First-principles data

| crystal | symmetry | case | theory | remark | result | measured |
|---|---|---|---|---|---|---|
| CrRhNi₂ | F222, no. 22 | ε_biax = +2.4% in the (001) plane, all other strains zero | MACE-MPA-0 (machine-learned potential) | - | average in-plane normal stress (+ tensile, − compressive) 9.368 GPa | - |
| AgF₂H | R3̄m, no. 166 | -1% isotropic strain within the (0001) plane | LDA | - | E_strained − E_unstrained 0.151 meV/atom; average in-plane normal stress (+ tensile, − compressive) -0.173 GPa | - |
| ordered Zr₀.₂₅Ti₀.₇₅S₂ | R3̄m, no. 166 | - | HSE06+D3(BJ) | - | volume per atom 19 A^3/atom | - |
| USn | R3̄m, no. 166 | ε_[0001] = +1.6%, uniaxial | MACE-MPA-0 (machine-learned potential) | without LO-TO splitting | highest-frequency Γ mode without LO–TO splitting 135 cm⁻¹ | - |
| Ta₁₁W | Cmmm, no. 65 | +3% isotropic strain within the (001) plane | r2SCAN | - | unit-cell edge length a 4.799 Å; length of lattice vector b 14.40 Å; c-axis lattice parameter 6.369 Å; crystallographic density Dx 16.40 g/cm³; mean NN distance 2.853 Å; min. W–1NN distance 2.830 Å | - |
| Ca₄PtAg | C2/c, no. 15 | +2.4% isotropic strain within the (001) plane | rMS-RPBEl | - | computed bandgap energy 0.0 eV | - |
| Ru₃Mo₄ | I4/mmm, no. 139 | - | HSE06 | - | volume per atom 15 A^3/atom | - |
| PuPt₂ | Fd3̄m, no. 227 | - | PBEsol | - | density of states within about 0.2 eV of the Fermi energy 2.624 states/eV per atom; DOS spin polarization near EF 86.69 %; largest single-site spin moment (m_max) 5.114 μB | - |
| WSBr₄ | P1̄, no. 2 | - | rev-vdW-DF2 | - | median ħω of optical transitions 3.067 eV | - |
| HfPtO₄ | Cmmm, no. 65 | - | PBEsol | - | computed lowest direct bandgap 0.477 eV | - |
| HfSnSe₄ | P3̄m1, no. 164 | +1% isotropic strain within the (0001) plane | LDA | - | E_strained − E_unstrained 1.996 meV/atom; average in-plane normal stress (+ tensile, − compressive) 1.382 GPa | - |
| YCu | Cmcm, no. 63 | - | BEEF-vdW | - | computed bandgap energy 0.0 eV | YCu (B2 (CsCl type), Pm-3m): band gap = 0 eV (a metal, no gap) |
| PdPtGe2S6 | Cm | - | r²SCAN+rVV10 | - | volume per atom 21 A^3/atom | - |
| NbVN2 | Pmm2 | +1% uniaxial strain along [010] | r2SCAN | - | volume per atom 10 A^3/atom | - |
| Cd₆SSeTe₄ | P3m1, no. 156 | - | r2SCAN | - | computed bandgap energy 0.7 eV | - |
| Cs₂NaAgF₆ | Fm3̄m, no. 225 | - | r2SCAN | doubtful: the average over energy may be far from the value at the Fermi level itself, and can even change the other way | density of states within about 0.2 eV of the Fermi energy 0.953 states/eV per atom | - |